Calculated properties

With PBEsol, we obtain for Pca2₁ ZrO2 with 9.38% Co on cation sites, compensated by vacancies on 4.69% of O sites (at zero stress, single quasirandom Zr29Co3O61 supercell without domain walls, tensor axes: 1 long axis, 3 along P (P = 0 in fluorite)) (remark: not checked against measurements; the gap is narrow, which makes responses unsure) an elastic constant C11 of 313 GPa, an elastic constant C22 of 333 GPa, an elastic constant C33 of 337 GPa, an elastic constant C23 of 133 GPa, an elastic constant C13 of 118 GPa and an elastic constant C12 of 139 GPa.

Calculations on Pca2₁ HfO2 with 18.8% Er on cation sites, compensated by vacancies on 4.69% of O sites (at zero stress, single quasirandom Hf26Er6O61 supercell without domain walls, tensor axes: 1 long axis, 3 along P (P = 0 in fluorite)) with r²SCAN+rVV10 (remark: not checked against measurements; the polar phase is strongly distorted) yield an elastic constant C11 of 349 GPa, an elastic constant C22 of 412 GPa, an elastic constant C33 of 411 GPa, an elastic constant C23 of 138 GPa, an elastic constant C13 of 118 GPa and an elastic constant C12 of 128 GPa.